DFT results

PBEsol on HSE06 geometries run on indium gallium zinc oxide InGaZnO4 in #10, W_{In}–V_{Zn} complex, ordered rows of Ga and Zn, 0 charge state, total spin 1/2, at the In site 6-fold coordinated by O (average 2.19 Å), near-C1 symmetry (remark: sensitive to the k-mesh) finished: sum of Ga atomic spin populations = 0.03 electrons, sum of In atomic spin populations = 0.07 electrons, sum of O atomic spin populations = 0.27 electrons, sum of W atomic spin populations = 0.60 electrons, sum of Zn atomic spin populations = 0.03 electrons
PBEsol on HSE06 geometries run on monoclinic Ga2O3, K_{Ga} center, +2 charge state, total spin 2, Ga site with 4 bonds to O averaging 1.84 Å, approximate point group C1 (remark: a lower, rearranged state exists; the ground state is unsure) finished: sum of Ga atomic spin populations = -0.05 electrons, sum of K atomic spin populations = 0.08 electrons, sum of O atomic spin populations = 3.97 electrons